DFT results

When a defect pair of a B-on-Al substitution and an Y-on-Al substitution (BAl–YAl) in wurtzite AlN (-1 charge state, S = 1/2, symmetry close to Cs) is calculated with HSE06, the net spin on all the Al atoms is 0.27 electrons, the net spin on all the B atoms is 0.43 electrons, the net spin on all the N atoms is 0.27 electrons and the net spin on all the Y atoms is 0.02 electrons. We ran r²SCAN on HSE06 geometries on a Be-on-Al substitution (BeAl) in α-Al2O3 [#167] (q = +1, S = 1, approximate C1 symmetry) and found that its net spin on all the Al atoms is -0.04 electrons, its net spin on all the Be atoms is 0.00 electrons and its net spin on all the O atoms is 2.04 electrons.